Computed values

Compound, System, Method, Remark, Polar displacement of the cations relative to the anions in the film's middle (in-plane magnitude) [Å], Polar displacement of the cations relative to the anions in the film's middle (out-of-plane magnitude) [Å]
freestanding (110)-oriented tetragonal HfO2 (P42/nmc) thin film with a thickness of 6 cation layers, "Miller indices referred to a 3.6 × 3.6 × 5.2 Å cell, 2 NH3 adsorbed per 26 Å² surface cell on each side", r2SCAN+rVV10, not checked against measurements; it may have no barrier to the lower form; only metastable, 0.027, 0.000
freestanding (112)-oriented tetragonal Hf0.5Zr0.5O2 (P42/nmc) thin film with a thickness of 7 cation layers, "pristine surface, alternating planes of hafnium and zirconium, indexed using lattice parameters 3.6, 3.6 and 5.2 Å", r2SCAN+rVV10, not checked against measurements; it may have no barrier to the lower form; only metastable, 0.091, 0.003